triclinic Ba5VMo4O20 (P-1, triclinic) | r2SCAN+U | compression modulus 63 GPa
rhombohedral VCoRu3Al3 (R-3m, rhombohedral) | DFT-r2SCAN | compression modulus 231 GPa
cubic Pm2Sn2O7 (Fd-3m, cubic), (110) slab | r2SCAN+rVV10 | γ_surf 2.30 J m-2
monoclinic CaLu2Hf3N6 (C2/m, monoclinic) | DFT-r2SCAN | ΔE_f -1.96 eV atom⁻¹
TlGe3TaO9 (P-6c2), (0001) surface | DFT-r2SCAN | ionisation energy I at the semilocal level 6.87 eV | semilocal EA 2.47 eV
AlSb, (331) slab | DFT-r2SCAN (remark: may be polar) | γ_surf 0.86 J m-2
orthorhombic V6Mo5Ru (Immm, orthorhombic), (123) slab | DFT-r2SCAN | γ_surf 2.98 J m-2
SrCu7Mn4Ge4PSe15 (P1) | DFT-r2SCAN | maximum on-site magnetic moment 4.27 Bohr magnetons | μ_0M_s 0.00 T | energetic preference for ferromagnetism over the lowest-lying alternative ordering -10 meV per magnetic atom
monoclinic LuAgV2O7 (C2, monoclinic) | DFT-HSE06 | calculated minimum direct energy gap 4.00 eV | ρ 5.08 g/cm³ | energy above the lowest-energy combination of other phases 10 meV per atom
hexagonal Hf2V3Re (P6_3/mmc, hexagonal), (11-22) slab | DFT-r2SCAN | γ_surf 2.71 J m-2
cubic Ni3Ga3Al (Ia-3d, cubic), (110) slab | DFT-r2SCAN | H2 adsorption energy ΔE_ads in the molecular state from r2SCAN -0.19 eV
tetragonal Mg2NiRhSb2 (P-4m2, tetragonal) | DFT-r2SCAN | modulus of rigidity 44 GPa | elastic modulus (E) 115 GPa
LaLuO3 (Pnma), (021) surface | DFT-r2SCAN | γ_surf 1.39 J m-2
alpha-CaAlF5 | DFT-r2SCAN | modulus of rigidity 40 GPa | elastic modulus (E) 105 GPa
monoclinic HgAl16Sn7O32 (Pm, monoclinic) | r2SCANh | atomic volume 13.9 A^3/atom
triclinic Lu2Se3 (P-1, triclinic) | DFT-r2SCAN (remark: with most of the surface rearranged) | average surface energy γ_avg of the Wulff particle 0.27 J m-2 | area fraction of the dominant facet family in the Wulff shape 66 % | flatness of the equilibrium crystal shape 3.63 | elongation of the equilibrium morphology 1.27 | degree of sphericity of the equilibrium crystal habit 0.64 | E_f of a 5 nm nanoparticle -1.974 eV atom⁻¹
tetragonal NiFe4Te4 (I4/m, tetragonal) | DFT-r2SCAN | atomic volume 19.9 A^3/atom
orthorhombic BaCu2Si (Pmmn, orthorhombic), (012) slab | DFT-r2SCAN | γ_surf 0.87 J m-2
orthorhombic CsLiB2C14 (Pmmm, orthorhombic) | DFT-r2SCAN | net spin moment 0.00 μ_B/atom
CaPaSb2 (R-3m), (10-14) surface | DFT-r2SCAN | γ_surf 0.56 J m-2
cubic LaGa26As27 (F-43m, cubic) | r2SCANh | ρ 5.28 g/cm³ | energy above the lowest-energy combination of other phases 58 meV per atom
hexagonal Ti2FeAl3 (P6_3/mmc, hexagonal) | DFT-r2SCAN | maximum on-site magnetic moment 2.32 Bohr magnetons | μ_0M_s 0.00 T | magnitude of the spin polarization at the Fermi level 0.00 % | energetic preference for ferromagnetism over the lowest-lying alternative ordering -98 meV per magnetic atom
SrSnF6 (R-3) | rev-vdW-DF2 | net spin moment 0.00 μ_B/atom
tetragonal Ti8C3N4 (I4/mmm, tetragonal) | DFT-r2SCAN | compression modulus 254 GPa